First-principles data

OH-functionalized 4H-SiC(0001) with one group on each top-layer Si atom, reaction OH* + aniline → NHPh* + H2O, surface cell area 0.98 nm², p = 10 Pa by transition-state theory on optB88-vdW//r2SCAN+rVV10 (remark: not checked against measurements; on the hexagonally stacked one of this polytype's two terraces; with estimated vibrations) => activation energy from the local Arrhenius slope for gaseous product desorption at 250 °C 0.48 eV, log10 of the desorption rate constant of the gaseous product in s⁻¹ at 250 °C 11.9
reaction AlH2(iPr-amd)* → AlH2* + iPr-amd* on Cu(111), iPr-amd: N,N'-diisopropylacetamidinate by rev-vdW-DF2 (remark: this method puts whole depositions too far uphill) => ΔE of reaction with adsorbates at infinite separation 1.32 eV
In3Pt2 (space group P-3m1, no. 164) by r²SCAN => unit-cell edge length a 4.569 Å, lattice parameter c 5.566 Å; vs observed: a = 4.53, c = 5.51 Å (D5_13)
O-deficient, Y-doped monoclinic HfO2 (P21/c), 6.25% of cation sites holding Y and 1.56% of O sites empty for charge neutrality, on a (001) polar-phase template at -1% epitaxial strain, in its own energetically favored orientation, one Hf30Y2O63 quasirandom configuration by PBEsol (remark: not checked against measurements) => min(apc, bpc, cpc) 4.983 Å, intermediate pseudocubic lattice parameter 5.189 Å, pseudocubic long-axis length 5.320 Å
antiferrodistortive strontium titanium oxide, vacancy–H complex (V_Ti–H_i), charge -3, atom: O with 1 H at 0.98 Å, 1 Ti at 2.02 Å and 4 Sr at 2.56 to 2.85 Å, 1.0 Å from the defect by r²SCAN => ground-state Bader charge of O -1.43 e, defect-induced change in the Bader charge on oxygen -0.12 e
atomic O adsorbed on bare amorphous InGaZnO4, areal density of adsorbates: 0.86 nm⁻² by r2SCAN+rVV10 (remark: one small patch, and a learned potential made the glass; a bond of the surface opens) => E_def(surface) 1.62 eV, adsorbate-surface interaction energy E_int at the adsorbed geometry -4.03 eV, nonlocal dispersion contribution to the adsorption energy -0.06 eV, ΔZPE of adsorption 0.08 eV, highest harmonic wavenumber of the adsorbate 858 cm^-1
amorphous In-Ga oxide (In:Ga = 3:1), In atom (neighbours O at 2.14, 2.19, 2.21, 2.25 and 2.34 Å; nearest metal Ga at 3.04 Å; 2.11 Å from the defect) at an O vacancy (charge +1; the missing O was bonded to 1 In and 2 Ga; nearest metals Ga at 1.7 Å, In at 2.1 Å, Ga at 2.4 Å, Ga at 2.7 Å and Ga at 3.5 Å) by HSE06 on r2SCAN geometries (remark: not checked against measurements; a learned potential made the glass; this method's Ga and In couplings were 30 to 70% too small in two measured radicals; the isotropic part lacks core polarization; this form is never the stable one in HSE06) => Fermi contact term for ¹¹⁵In 1343 MHz, weakest principal hyperfine coupling to the indium-115 nucleus 1293 MHz, principal hyperfine parameter Aii of ¹¹⁵In (second largest in magnitude) 1295 MHz, ¹¹⁵In A-tensor principal value (largest by absolute value) 1442 MHz
surface reaction N(CH3)2(ads) + H2O(ads) → HN(CH3)2(ads) + OH(ads) on Mo(111) by r2SCAN+rVV10//rev-vdW-DF2 (remark: the same calculation in rev-vdW-DF2 missed its lab check) => activation barrier with respect to the separately adsorbed reactants 0.30 eV